DFT results

Magnesium on the silicon site complexed with a silicon-on-carbon antisite defect in 4H-SiC [P63mc, #186] (4H polytype, charge -1, C3v symmetry, atom: the defect's Mg, with 4 C and 4 Si as neighbours) was studied in r2SCAN, where its on-site force constant along the stiffest axis (all other atoms fixed) equals 17.8 eV/Å², its intermediate principal value of the onsite force-constant tensor Φii (all other atoms clamped) equals 17.7 eV/Å² and its self-force constant along the softest principal axis with the rest of the lattice frozen equals 13.0 eV/Å².